Within PBEsol ΔSCF on HSE06 geometries, an Al atom (bonded to 1 H at 1.76 Å and 4 N at 1.94 to 1.99 Å; bonded to the added H; 4.0 Å into the Al0.25Ga0.75N from the interface at the N face (000-1) of Al0.25Ga0.75N) at interstitial H (charge -1; 4.6 Å into the Al0.25Ga0.75N from the interface at the N face (000-1) of Al0.25Ga0.75N) in a stack of Si3N4 on the polar faces of Al0.25Ga0.75N (remark: atoms' shifts narrowly missed their lab check; one small model of the interface; the frozen core made Al's shifts 12% off in test molecules) is found to have an Al 2p core-level shift relative to the same atom in the defect-free structure of -0.63 eV, an initial-state contribution to the Al 2p core-level shift relative to the same atom without the defect of -0.56 eV and an Al 2p chemical shift due to final-state effects, relative to the same atom in the defect-free system of -0.07 eV.

Al-site Hf neighboring Al-site Si in alpha-Al2O3 (R-3c) (charge -2, atom: Al with 3 O at 1.79 Å, 2.4 Å from the defect) was studied in HSE06 ΔSCF on r2SCAN geometries (remark: such values missed their lab check, which had only other elements), where its Al 2p BE shift vs. pristine crystal equals -1.66 eV.